{"compound": "MgIn2SnAs4", "space_group": "I-42m", "method": "r2SCAN+rVV10", "elongation of the equilibrium crystal shape": 1, "flatness of the equilibrium crystal habit": 1.005, "Wulff area fraction of the main facet family [%]": 50, "Wulff-averaged surface energy [J/m^2]": 0.76, "nanoparticle formation energy (size 5 nm) [eV/atom]": -0.212, "sphericity of the Wulff shape": 0.94}
{"compound": "ZrGeSb", "space_group": "P4/nmm", "method": "r²SCAN", "elongation of the equilibrium crystal shape": 1, "flatness of the equilibrium crystal habit": 1.337, "Wulff area fraction of the main facet family [%]": 37, "Wulff-averaged surface energy [J/m^2]": 1.11, "nanoparticle formation energy (size 5 nm) [eV/atom]": -0.461, "sphericity of the Wulff shape": 0.94}